Calculated properties

With vdW-DF-C09, we obtain for a neutral Cu vacancy in AlCu [P-6m2] (36-atom cell) (remark: doubtful) a N(E) within ~0.4 eV of EF of 0.227 states/eV per atom.
Calculations on the (1 0 0) facet of Ta₄WC₅ [I4/m] (3.5 Å film) with DFT-PBE yield a workfunction of 4.10 eV.
With DFT-PBE, we obtain for In substituting for Au (In_Au) in YAu₄Ag [F4̄3m] (1 in 16) a N(E) within ~0.4 eV of EF of 0.444 states/eV per atom.
Calculations on the (0 1 0) facet of HfZrO₄ [P2₁/m] (7.1 Å film) with DFT (LDA) (remark: doubtful: it includes the strain energy of another functional's geometry) yield a surface energy per unit area of 1.67 J m⁻².
With DFT-PBE, we obtain for the (100) surface of LaNiBP [P4/nmm] (8.1 Å film) a N(E) within ~0.2 eV of EF of 0.421 states/eV per atom.
With DFT-PBEsol, we obtain for the (112̄0) facet of CoAg [R3̄m] (8.0 Å film) a N(E) within ~0.2 eV of EF of 1.146 states/eV per atom, a near-EF spin polarization of -67.85 % and a largest local magnetic moment (spin contribution) of 1.818 Bohr magnetons.
Calculations on GaScAl₂B₂N₆ [Cm] with DFT-PBEsol (remark: doubtful: it includes the strain energy of another functional's geometry) yield an E_mix (ref. GaAl₃B₂N₆ and GaSc₃B₂N₆, both Cm) of 35.33 meV atom⁻¹.
With DFT-PBE, we obtain for the (110) surface of TaCo2Al [P4/mmm] (7.9 Å film) a workfunction of 4.17 eV.
Calculations on the (100) surface of ZrTiO4 [Pmma] (7.8 Å film) with DFT (LDA) yield an ionisation energy of 7.01 eV.
With DFT-PBEsol, we obtain for Al₃InN₄ [C2/m] a ΔHf of -1.03 eV per atom.
Calculations on vanadium substituting for Sn in SnSi₂Ge₃ [P3m1] (1 in 4) with DFT-PBEsol (remark: doubtful) yield an energy of substitution of 2.00 eV.
Calculations on Sn substituting for Bi (Sn_Bi) (site 6 of 8) in Bi₈TeSe₃ [P3m1] (1 in 32) with r2SCAN+D3(BJ)-ATM yield a N(E) within ~0.4 eV of EF of 0.420 states/eV per atom.
With DFT-PBEsol, we obtain for TiTaGeSi₃ [C2] a calculated E_gap of 0.00 eV.
Calculations on Co substituting for Ti (Co_Ti) in alpha-TiCl₃ (25% Co) with rev-vdW-DF2 yield a N(E) within ~0.4 eV of EF of 0.641 states/eV per atom, a near-EF spin polarization of 8.53 %, a net spin magnetisation per cell of 4.528 Bohr magnetons and a largest local magnetic moment (spin contribution) of 2.335 Bohr magnetons.
With r2SCAN+rVV10, we obtain for BeZnSe₂ [I4̄2d] a calculated largest energy gap near the Fermi level of 2.974 eV and a calculated gap between the highest occupied and lowest unoccupied levels of 2.974 eV.
Calculations on the (0 1 0) facet of Ba₂CuO₃ [Immm] (6.2 Å film) with PBE+D3(BJ) yield a workfunction of 3.09 eV.
With r2SCAN+D3(BJ), we obtain for a 2D sheet of Sn₂GeSe₆ [C2/m] (2 layers) a mean distance to the closest neighbouring atom of 2.628 Å, a thickness t measured between outermost atomic centres of 9.396 Å and an average spacing between adjacent layers of 6.193 Å.
Calculations on a neutral vacant La site (Va_La) in MgLa₂Ni₂ [P4/mbm] (30-atom cell, from the pure elements) with DFT-PBEsol (remark: doubtful) yield an energy of formation of 3.22 eV.
With DFT-PBE, we obtain for the (0 1 0) facet of PdNi₃Si₄ [P2₁/m] (6.8 Å film) a workfunction of 4.65 eV.
Calculations on a neutral O interstitial (Oᵢ) in cubic SrTiO₃ (40-atom cell) with DFT-PBE yield a maximum host-atom displacement of 0.311 Å.
Calculations on the (1 1 0) facet of half-Heusler ScAuSn [F4̄3m] (11.3 Å film) with vdW-DF-C09 (remark: doubtful: it includes the strain energy of another functional's geometry) yield a surface energy per unit area of 1.67 J m⁻².
Calculations on a sheet of W2S3Se [Cm] (3 layers) with PBE+D3(BJ) yield a mean distance to the closest neighbouring atom of 2.428 Å, a thickness t measured between outermost atomic centres of 15.68 Å and an average spacing between adjacent layers of 6.184 Å.
With DFT-PBE, we obtain for In3Al5GaN9 [P31m] (middle pair) an a of 5.679 Å, a lattice constant c of 16.09 Å and a closest separation of the Ga atom pair of 4.971 Å.
Calculations on a neutral vacant Ga site (Va_Ga) in LiGaS₂ [P3m1] (36-atom cell) with DFT-PBEsol (remark: doubtful: the moment doesn't fit the electron count, so bands are partly filled on this k-mesh) yield a net spin magnetisation per cell of 1.5 Bohr magnetons and a largest local magnetic moment (spin contribution) of 0.590 Bohr magnetons.